Computed values

chalcopyrite silver indium ditelluride | LDA | lowest optical phonon at the zone centre (negative if imaginary) 26.66 cm⁻¹